DFT results

At the a collision-limit estimate on ωB97M(2)//PBE0-D3(BJ) level, the gas-phase reaction BeMe2 → BeMe + Me (remark: not checked against measurements) shows a log10 of the upper limit to the high-pressure-limit rate constant (s⁻¹) at 200 °C of -25.4, a log10 of the upper limit to the high-pressure-limit rate constant (s⁻¹) at 300 °C of -17.9 and a log10 of the upper limit to the high-pressure-limit rate constant (s⁻¹) at 400 °C of -12.6.

At the a collision-limit estimate on ωB97M-V//PBE0-D3(BJ) level, the gas-phase reaction CoCp(CO)(OH2) → CoCp(OH2) + CO (remark: not checked against measurements; a ground state's spin is unsure) shows a log10 of the upper limit to the high-pressure-limit rate constant (s⁻¹) at 200 °C of 4.2, a log10 of the upper limit to the high-pressure-limit rate constant (s⁻¹) at 300 °C of 6.5 and a log10 of the upper limit to the high-pressure-limit rate constant (s⁻¹) at 400 °C of 8.1.

At the a collision-limit estimate on ωB97M(2)//PBE0-D3(BJ) level, the gas-phase reaction Cu(nacnac)(PEt3) → Cu(nacnac) + PEt3 (nacnac: N,N'-dimethyl-2,4-pentanediiminato) (remark: not checked against measurements) shows a log10 of the upper limit to the high-pressure-limit rate constant (s⁻¹) at 200 °C of 1.2, a log10 of the upper limit to the high-pressure-limit rate constant (s⁻¹) at 300 °C of 4.3 and a log10 of the upper limit to the high-pressure-limit rate constant (s⁻¹) at 400 °C of 6.5.

According to a collision-limit estimate on r²SCAN-D4//PBE0-D3(BJ), the gas-phase reaction SnCl3(StBu) → SnCl3 + StBu (remark: not checked against measurements) has a log10 of the upper limit to the high-pressure-limit rate constant (s⁻¹) at 200 °C of -9.3, a log10 of the upper limit to the high-pressure-limit rate constant (s⁻¹) at 300 °C of -4.2 and a log10 of the upper limit to the high-pressure-limit rate constant (s⁻¹) at 400 °C of -0.7.

According to a collision-limit estimate on ωB97M-V//PBE0-D3(BJ), the gas-phase reaction AgMe → Ag + Me (remark: not checked against measurements; may be wrong, to judge by measurements) has a log10 of the upper limit to the high-pressure-limit rate constant (s⁻¹) at 200 °C of -4.6, a log10 of the upper limit to the high-pressure-limit rate constant (s⁻¹) at 300 °C of -1.0 and a log10 of the upper limit to the high-pressure-limit rate constant (s⁻¹) at 400 °C of 1.5.

According to a collision-limit estimate on ωB97M-V//PBE0-D3(BJ), the gas-phase reaction MoF5(OEt) → MoF5 + OEt (remark: not checked against measurements; unsure, as CCSD(T) disagrees) has a log10 of the upper limit to the high-pressure-limit rate constant (s⁻¹) at 200 °C of -6.7, a log10 of the upper limit to the high-pressure-limit rate constant (s⁻¹) at 300 °C of -2.0 and a log10 of the upper limit to the high-pressure-limit rate constant (s⁻¹) at 400 °C of 1.3.

According to a collision-limit estimate on CCSD(T)//PBE0-D3(BJ), the gas-phase reaction GaMe2(OSiH3) → GaMe2 + OSiH3 (remark: not checked against measurements) has a log10 of the upper limit to the high-pressure-limit rate constant (s⁻¹) at 200 °C of -35.8, a log10 of the upper limit to the high-pressure-limit rate constant (s⁻¹) at 300 °C of -26.3 and a log10 of the upper limit to the high-pressure-limit rate constant (s⁻¹) at 400 °C of -19.6.

According to a collision-limit estimate on ωB97M-V//PBE0-D3(BJ), the gas-phase reaction AlMe2(NMe2) → AlMe2 + NMe2 (remark: not checked against measurements) has a log10 of the upper limit to the high-pressure-limit rate constant (s⁻¹) at 200 °C of -25.1, a log10 of the upper limit to the high-pressure-limit rate constant (s⁻¹) at 300 °C of -17.3 and a log10 of the upper limit to the high-pressure-limit rate constant (s⁻¹) at 400 °C of -11.9.

According to a collision-limit estimate on ωB97M-V//PBE0-D3(BJ), the gas-phase reaction [HfPh4]2 → 2 HfPh4 (remark: not checked against measurements; at the collision or kT/h limit) has a log10 of the upper limit to the high-pressure-limit rate constant (s⁻¹) at 300 °C of 13.1.

According to a collision-limit estimate on ωB97M(2)//PBE0-D3(BJ), the gas-phase reaction [Al(OtBu)3]2 → 2 Al(OtBu)3 (remark: not checked against measurements) has a log10 of the upper limit to the high-pressure-limit rate constant (s⁻¹) at 200 °C of -8.5, a log10 of the upper limit to the high-pressure-limit rate constant (s⁻¹) at 300 °C of -3.4 and a log10 of the upper limit to the high-pressure-limit rate constant (s⁻¹) at 400 °C of 0.2.

At the a collision-limit estimate on PBE0-D3(BJ) level, the gas-phase reaction Al(nPr)Cl2 → AlCl2 + nPr (remark: not checked against measurements) shows a log10 of the upper limit to the high-pressure-limit rate constant (s⁻¹) at 200 °C of -15.6, a log10 of the upper limit to the high-pressure-limit rate constant (s⁻¹) at 300 °C of -9.5 and a log10 of the upper limit to the high-pressure-limit rate constant (s⁻¹) at 400 °C of -5.2.

According to a collision-limit estimate on ωB97M-V//PBE0-D3(BJ), the gas-phase reaction NiCl2(NHMe2) → NiCl2 + HNMe2 (remark: not checked against measurements; unsure, as CCSD(T) disagrees) has a log10 of the upper limit to the high-pressure-limit rate constant (s⁻¹) at 200 °C of 2.1, a log10 of the upper limit to the high-pressure-limit rate constant (s⁻¹) at 300 °C of 4.7 and a log10 of the upper limit to the high-pressure-limit rate constant (s⁻¹) at 400 °C of 6.6.